{"formula": "AlSb (F-43m) with O on 1.56% of the Sb sites (2.7×10²⁰ cm⁻³)", "case": "periodic array of neutral dopants, at the undoped r2SCAN+rVV10 lattice, site symmetry 3m, no spin-orbit coupling", "xc": "LAK on r2SCAN geometries", "remark": "not checked against measurements", "net magnetic moment per dopant [μ_B]": 1, "local magnetic moment of O [μ_B]": 0.04, "magnetic moment on the neighbours of O [μ_B]": 0.17}
{"formula": "tantalum-doped α-Ga2O3 (R-3c), 3.12% Ga-site substitution, 1.3×10²¹ cm⁻³", "case": "q = 0 dopants in a periodic supercell, undoped-host r2SCAN lattice parameters, 1 site symmetry, scalar-relativistic", "xc": "TASK on r2SCAN geometries", "remark": "not checked against measurements; another form is close in energy, and other methods may prefer it; dopant states pin the Fermi level, so the carrier count is an estimate", "net magnetic moment per dopant [μ_B]": 1.31, "local magnetic moment of Ta [μ_B]": 0.98, "magnetic moment on the neighbours of Ta [μ_B]": -0.06}
{"formula": "2H-WS2:Ge (P63/mmc, [Ge] = 7.7×10²⁰ cm⁻³, 2.08% of S sites)", "case": "bulk layered crystal, periodic neutral dopants, undoped r2SCAN+rVV10 lattice, site symmetry 3m, no SOC", "xc": "r2SCAN on r2SCAN+rVV10 geometries", "remark": "not checked against measurements; another form is close in energy, and other methods may prefer it; its carriers are neither clearly free nor bound", "net magnetic moment per dopant [μ_B]": 1.94, "local magnetic moment of Ge [μ_B]": 0.27, "magnetic moment on the neighbours of Ge [μ_B]": 0.73}
{"formula": "MgZnO2 (Pmc21) with Nb on 3.12% of the Zn sites (6.6×10²⁰ cm⁻³)", "case": "ordered alloy, periodic array of neutral dopants, at the undoped r2SCAN lattice, no spin-orbit coupling", "xc": "TASK on r2SCAN geometries", "remark": "not checked against measurements", "net magnetic moment per dopant [μ_B]": 2.02, "local magnetic moment of Nb [μ_B]": 1.58, "magnetic moment on the neighbours of Nb [μ_B]": 0.01}
{"formula": "AlSb (F-43m) with Si on 3.12% of the Al sites (5.4×10²⁰ cm⁻³)", "case": "periodic array of neutral dopants, at the undoped r2SCAN+rVV10 lattice, no spin-orbit coupling", "xc": "HSE06 on r2SCAN geometries", "remark": "not checked against measurements", "net magnetic moment per dopant [μ_B]": 0.99, "local magnetic moment of Si [μ_B]": 0.12, "magnetic moment on the neighbours of Si [μ_B]": 0.24}
{"formula": "Si (Fd-3m) with V on 3.12% of the Si sites (1.5×10²¹ cm⁻³)", "case": "periodic array of neutral dopants, at the undoped r2SCAN lattice, no spin-orbit coupling", "xc": "LAK on r2SCAN geometries", "remark": "not checked against measurements; its carriers are neither clearly free nor bound", "net magnetic moment per dopant [μ_B]": 3, "local magnetic moment of V [μ_B]": 2.28, "magnetic moment on the neighbours of V [μ_B]": -0.02}
{"formula": "Si3Ge (P-4m2) with Mn on 2.08% of the Si sites (7.5×10²⁰ cm⁻³)", "case": "ordered alloy, periodic array of neutral dopants, site beside 2 Si and 2 Ge, at the undoped r2SCAN lattice, site symmetry mm2, no spin-orbit coupling", "xc": "LAK on r2SCAN geometries", "remark": "not checked against measurements; another form is close in energy, and other methods may prefer it; its carriers are neither clearly free nor bound", "net magnetic moment per dopant [μ_B]": 3, "local magnetic moment of Mn [μ_B]": 3.66, "magnetic moment on the neighbours of Mn [μ_B]": -0.45}